- tetragonal Sn1 Tb5 Te4 [I4/m]: PBEsol K_0 67 GPa
- orthorhombic Al2 Er1 Ni1 [Cmcm]: r2SCAN shear modulus 66 GPa, Young's modulus of elasticity 164 GPa
- Ti2NiAl3 [P63/mmc], neutral Ti vacancy: r2SCAN vacancy-induced change in total magnetic moment -2.26 Bohr magnetons
- hexagonal Ba1 Ga2 Rh3 [P6/mmm]: r2SCAN magnetic moment 0.00 μB per atom
- cubic Bi2 Ca3 Ge3 O12 [Ia-3d]: r2SCAN formation energy from the elements -2.20 eV/atom
- AgCd2AlO4 [I-42m]: r²SCANh calculated band-gap energy 1.10 eV
- Nb4O5 [P42/nmc], interstitial He: r2SCAN binding energy (BE) of one additional He atom -1.50 eV, relaxation volume of one He interstitial 3.1 Å3, change in total magnetic moment of the cell on adding one He atom 0.00 Bohr magnetons
- monoclinic Li1 N3 [C2/m]: r²SCAN+rVV10 minimum energy separation to the next conduction band for states near the CBM 0.80 eV, effective electron mass m_n* in the direction of lowest mass 0.59 m₀, maximum directional electron effective mass 6.51 m₀, energy separation between the CBM and the opposite-spin conduction band edge 0.00 eV, energy of the next band above the CBM at the same k-point, relative to the CBM 2.28 eV, minimum splitting between the top two valence bands near the VBM 0.16 eV